Simulation summary

According to r2SCAN meta-GGA, GdCuGe<sub>24</sub>Si<sub>32</sub>P<sub>5</sub>H in No. 1 has a bulk modulus of 80 GPa.

According to DFT-LDA, Hf<sub>18</sub>Si<sub>19</sub> in No. 115 has a density of 10.29 g/cm³, an energy above competing phases of 44 meV/atom and a states at Fermi level of 0.23 per eV per atom.